Within r2SCAN+rVV10, the reaction H2(g) + Cl* → H* + HCl(g) (exchange with a surface group; the two bonds swap partners) at a surface Si atom on Cl-covered Si0.75Ge0.25(001)-2×1, strained to the lattice of Si (−1.0%) (2.36 nm² cell) (remark: one random arrangement of the alloy) is found to have a TS distance between the H and Si atoms that become bonded of 1.70 Å, a TS distance between the H and Cl atoms that become bonded of 1.76 Å, a TS bond length of the H–H bond that is cleaved of 0.89 Å, a d(Si–Cl) at the TS (bond cleaved) of 2.62 Å and a lower bound on the imaginary mode frequency at the first-order saddle point of 670 cm^-1. The reaction BuSH → SBu* + H* (by S-H scission, opening one of the surface's Si-Si bonds; BuSH = butanethiol) on OH- and H-passivated Si(100)-(2×1) with one of each on every dimer and the OH groups lined up on a single side of the row (A = 1.18 nm² per cell) was studied in r2SCAN+rVV10, where its H–Si separation at the saddle point for the bond that forms equals 2.01 Å, its S–Si separation at the saddle point for the bond that forms equals 2.29 Å, its d$_{TS}$(S–H) of the bond cleaved in the reaction equals 1.47 Å, its Si-Si distance at the transition state, for a bond that the reaction breaks equals 3.04 Å and its minimum possible magnitude of the transition state's imaginary frequency equals 523 cm^-1. The reaction BH2* → BH* + H* (decomposition of an adsorbed fragment; the group's H moves to a surface Si atom that is three or more bonds from its site, and its B atom bonds to a surface Si atom that is two bonds from its site) at the two atoms of one dimer (Si-BH2 and Si-H) on otherwise clean Si$_{0.5}$Ge$_{0.5}$(001)-(2×1) coherently strained to Si (−2.0% strain) (A = 2.36 nm² per surface cell) was studied in r2SCAN+rVV10 (remark: one random arrangement of the alloy; the surface rearranged as it relaxed), where its TS distance between the H and Si atoms that become bonded equals 1.70 Å, its TS distance between the B and Si atoms that become bonded equals 3.60 Å, its d(B–H) at the TS (bond cleaved) equals 1.93 Å and its lower bound on the imaginary mode frequency at the first-order saddle point equals 831 cm^-1. The reaction H2(g) + Cl* → H* + HCl(g) (exchange with a surface group; the two bonds swap partners) at a surface Si atom on otherwise H-passivated 4H-SiC(11$\bar{2}$0) (C-H at a neighbouring site, 1.07 nm² periodic surface cell) was studied in r2SCAN+rVV10, where its TS distance between the H and Si atoms that become bonded equals 1.83 Å, its TS distance between the H and Cl atoms that become bonded equals 1.89 Å, its TS bond length of the H–H bond that is cleaved equals 0.81 Å, its d(Si–Cl) at the TS (bond cleaved) equals 2.54 Å and its lower bound on the imaginary mode frequency at the first-order saddle point equals 352 cm^-1.